DFT results

Ta$_{3}$CrSe$_{8}$, nanosheet by LDA => heat of formation -0.67 eV per atom
half-Heusler LiInSn by r²SCAN => heat of formation -0.30 eV per atom
DyFe6Ni4Si2 (Immm) by GGA-PBE => heat of formation -0.29 eV per atom
Sn$_{6}$CSi$_{3}$ (Cm, #8) by r²SCAN => heat of formation 0.41 eV per atom
PCl3 (P63) by r2SCAN+D3(BJ) => heat of formation -0.84 eV per atom
In$_{3}$GaPSb$_{3}$ (Amm2, #38) by GGA-PBEsol => heat of formation -0.10 eV per atom
B27 FeB by vdW-DF-cx (remark: doubtful: it includes the strain energy of another functional's geometry) => heat of formation -0.14 eV per atom [experiment: formation enthalpy = -72.8 kJ/mol, or -0.377 eV/atom (orthorhombic, 298 K)]
TlBiMo$_{2}$O$_{6}$ (Pmm2, #25) by GGA-PBEsol => heat of formation -1.55 eV per atom